DFT results

r2SCAN gives Cr at an interstitial site (Cr_i) in cubic ordered W0.25Mo0.75 (Fm-3m, No. 225) (remark: sensitive to the k-mesh) a binding energy of one added Cr atom of -6.76 eV.